Within vdW-DF3-opt1, ordered CdS0.75Te0.25 (Cm) (remark: doubtful: it includes the strain energy of another functional's geometry) is found to have a formation energy per atom of -0.58 eV per atom.
ZnAg5CuNi (Pmmm) was studied in MACE-MPA-0 (machine-learned potential), where its formation energy per atom equals 0.10 eV per atom.
Within GGA-PBEsol, Pb2Sn2S3Te (P-1) (remark: doubtful: it relaxed to a cell whose proportions differ from the given one's by over 8%) is found to have a formation energy per atom of -0.44 eV per atom.
Ba2CaFeO6 (Fm-3m) was studied in r²SCAN (remark: doubtful: it includes the strain energy of another functional's geometry), where its formation energy per atom equals -2.40 eV per atom.
Within PBEsol+D3(BJ), BiTe2 (C2/m) (remark: doubtful: it includes the strain energy of another functional's geometry) is found to have a formation energy per atom of -0.09 eV per atom.
HfSbS4 (C2/m) was studied in r2SCAN+D3(BJ), where its formation energy per atom equals -1.06 eV per atom.
Within PET-OMAD-S (machine-learned potential), Ta8Ag (I4/mmm) is found to have a formation energy per atom of 0.10 eV per atom.
C6NH6Br3 (P21/m) was studied in DFT-LDA (remark: doubtful: it includes the strain energy of another functional's geometry), where its formation energy per atom equals -0.23 eV per atom.
Within GGA-PBEsol, Co2Ni2PdSi10 (Imm2) is found to have a formation energy per atom of -0.49 eV per atom.
Within r²SCAN, MoVB2 (Pmc21) is found to have a formation energy per atom of -0.72 eV per atom.
Cd2HgTe3 (Imm2) was studied in MACE-MPA-0 (machine-learned potential), where its formation energy per atom equals -0.39 eV per atom.
Within HSE, Ni3Pd3Fe2Mn (R32) is found to have a formation energy per atom of -0.24 eV per atom.
Within GGA-PBEsol, SrBa3N2FBr (Pm) is found to have a formation energy per atom of -1.61 eV per atom.
Within r²SCAN, Ba2Cd (I4/mmm) is found to have a formation energy per atom of -0.26 eV per atom.
Au6CsFrSe4 (C2/m) was studied in GGA-PBEsol, where its formation energy per atom equals -0.39 eV per atom.
FeZrScSiGe (Cm) was studied in r²SCAN, where its formation energy per atom equals -0.69 eV per atom.
Within HSE, Fe2GdB2 (I4/mmm) (remark: doubtful: it includes the strain energy of another functional's geometry) is found to have a formation energy per atom of 0.01 eV per atom.
Fe6Ho2BC3 (P-6m2) was studied in PET-OMat-S (machine-learned potential), where its formation energy per atom equals -0.20 eV per atom.
Re2Mo2S5TeSe2 (Pm) was studied in rVV10, where its formation energy per atom equals -0.49 eV per atom.
Within GGA-PBEsol, BiMg5Ga2 (I4/mmm) is found to have a formation energy per atom of -0.10 eV per atom.
Within rVV10, a 2D sheet of SnZrS3Se (Cm) (1-layer-thick film) is found to have a formation energy per atom of -0.88 eV per atom.
Within PET-OMat-S (machine-learned potential), Bi3Pt2Mg8 (Cmmm) is found to have a formation energy per atom of -0.37 eV per atom.
Within HSE06+D3(BJ), HgS (Pnma) (remark: doubtful: it includes the strain energy of another functional's geometry) is found to have a formation energy per atom of -0.27 eV per atom. Experimentally, HgS (P3121) has a formation enthalpy of -0.3014 eV/atom (298 K, red form).
Al5InSe5S (Cm) was studied in PET-OMAD-S+D3(BJ) (machine-learned potential), where its formation energy per atom equals -0.61 eV per atom.